DFT results

Calculations on calcite-type CrBO3 with PBE yield a shear modulus G of 111.4 GPa and a modulus of elasticity in tension of 280 GPa.
With PBE, we obtain for WB4 (space group P63/mmc) a shear modulus G of 211.3 GPa and a modulus of elasticity in tension of 512 GPa.
With r2SCAN, we obtain for hafnium selenide (Hf3Se) (space group #160) a shear modulus G of 70 GPa and a modulus of elasticity in tension of 176 GPa.
Calculations on strontium bismuth iodide (Sr3BiI3) (space group #221) with r2SCAN yield a shear modulus G of 15 GPa and a modulus of elasticity in tension of 38 GPa.
With r2SCAN, we obtain for lutetium copper sulfide (LuCuS2) (space group #14) a shear modulus G of 46.3 GPa and a modulus of elasticity in tension of 119 GPa.
Calculations on nickel beryllium silicide (NiBeSi) (space group #62) (no spin) with PBE yield a shear modulus G of 88 GPa and a modulus of elasticity in tension of 225 GPa.
With r2SCAN, we obtain for chromium ruthenium carbide (Cr2Ru2C) (space group #164) a shear modulus G of 145 GPa and a modulus of elasticity in tension of 361 GPa.
Calculations on Pd2MnGa (space group I4/mmm) with r2SCAN yield a shear modulus G of 38 GPa and a modulus of elasticity in tension of 106 GPa.